DFT results

Compound, Space group, Case, Theory, Remark, Result
ordered Hf0.5Zr0.5O2, "Pc, No. 7", "N interstitial defect (N_{i}), polar orthorhombic phase, Hf and Zr in alternate (001) planes, charge -2, spin 1/2, about C1 symmetry, nucleus: Zr with 7 O at 2.08 to 2.49 Å and 1 N at 2.27 Å, 2.27 Å from the atom with the most spin", r2SCAN on HSE06 geometries, this charge is never the stable one, quadrupole coupling eQVzz/h of ⁹¹Zr -30.2 MHz; net spin on the atom (in its Voronoi cell) 0.002 electrons
monoclinic ZrO2, -, "Ti atom occupying a Zr lattice site (TiZr), charge +2, spin 1, about C1 symmetry, nucleus: Zr with 7 O at 2.02 to 2.33 Å, 2.33 Å from the atom with the most spin", PBEsol on HSE06 geometries, "not checked against measurements; a lower, rearranged state exists", quadrupole coupling eQVzz/h of ⁹¹Zr 25.8 MHz
α-Al2O3, "R-3c, No. 167", "Zr atom occupying an Al lattice site (ZrAl), charge 0, spin 1/2, about C1 symmetry, nucleus: Zr with 6 O at 1.99 to 2.19 Å, part of the defect and with the most spin", PBEsol on HSE06 geometries, not checked against measurements, quadrupole coupling eQVzz/h of ⁹¹Zr -51.1 MHz